formula	symmetry	case	method	remark	result
an extra Ge atom in amorphous ZrO2	-	charge +1, mean over cells' lowest sites	r²SCAN	this method missed its lab check; a learned potential made the glass; charge or spin leaves the guest in some cells	distance from Ge to its nearest atom 1.86 Å
Si	Fd-3m	Ge interstitial at the 90° Shockley partial dislocation, Burgers vector 1/6⟨112⟩, line along ⟨110⟩, glide plane (111), core structure: glide set, with the single-period reconstruction, one defect per 15.4 Å of line	r²SCAN	-	distance from Ge to its nearest atom (in the bulk, charge +2) 2.49 Å; Löwdin charge of Ge (in the bulk, charge +2) 0.24 e
InP	F-43m	Ge_In at the In core of the Lomer edge dislocation, Burgers vector 1/2⟨110⟩, line along ⟨110⟩, glide plane (001), core structure: 5/7 ring, one defect per 16.7 Å of line	r²SCAN	the crystal between the cell's cores is strongly sheared	distance from Ge to its nearest atom (at the core, charge +1) 2.30 Å; Löwdin charge of Ge (at the core, charge +1) 0.35 e; distance of its best site from the core's centre (charge +1) 4.9 Å; excess Voronoi volume of its best site in the clean core (charge +1) -9.2 %